Calculated properties

compound, space group, case, functional, remark, result
Li3BiO4, "I-43m, cubic", -, DD-RSH-CAM, -, calculated band gap 4.4 eV
C6H6O4, "P21, monoclinic", -, EV93, -, effective mass of electrons 2.97 m_0
MoAg, "Pmma, orthorhombic", same cell size and shape as MoPt, TM, -, "near-Fermi-level density of states (DOS, window half-width ≈ 0.2 eV) 0.711 states/eV per atom; average Fermi velocity 4.441 10⁵ m/s"
LiNdSe2, R-3m, -, r2SCAN meta-GGA, -, θ_D^el 220.9 K
Sc6MgZnO2, Fm-3m, "+1.6% biaxial strain in the (110) plane, other dimensions held", rev-vdW-DF2, -, "near-Fermi-level density of states (DOS, window half-width ≈ 0.2 eV) 0.500 states/eV per atom"
AuS2Br, "C2221, orthorhombic", -, rev-vdW-DF2, without LO-TO splitting, highest-frequency Γ mode without LO–TO splitting 603 cm⁻¹
Cu2HgSiS2Se2, "Fmm2, orthorhombic", -, r2SCAN meta-GGA, -, polycrystalline shear wave velocity 2.165 km s⁻¹; θ_D^el 262.7 K
LaY2Co4Ga2, C2/m, "+2.25% uniaxial strain along [001], other dimensions held", PBEsol+DMFT, -, long-time d-shell moment in the paramagnet (maximum over sites) 0.430 μB; largest unscreened (instantaneous) d-shell local moment 1.509 μB; quasiparticle mass renormalization 1.558
Rb2CaMgAs2, P-4m2, -, HSE06 hybrid DFT, -, K_0 25 GPa
ordered AgTe0.5S0.5, "Cmc21, orthorhombic", -, r2SCAN meta-GGA, -, enthalpy of formation 0.0 eV/atom
PAt3, R-3, on the lattice of AsAt3, HSE06+D3(BJ), -, calculated band gap 2.0 eV
C9H6FNO3Te, "P-1, triclinic", -, r²SCAN+D3(BJ), -, calculated smallest valence-to-conduction band gap at the same k-point 1.636 eV
Te4As3PSe2, "Cm, monoclinic", -, DFT-LDA, -, enthalpy of formation 0.0 eV/atom
PuMn2, Fd-3m, -, HSE06 hybrid DFT, -, "near-Fermi-level density of states (DOS, window half-width ≈ 0.2 eV) 1.277 states/eV per atom"
MnAg3, "I4/mmm, tetragonal", -, MACE-MPA-0 (machine-learned potential), not the ground state, atomic volume 17 Å3/atom
C6H4ClBi3, "P-1, triclinic", -, PET-MAD-S 1.6+D3(BJ) (machine-learned potential), without LO-TO splitting, highest-frequency Γ mode without LO–TO splitting 3148 cm⁻¹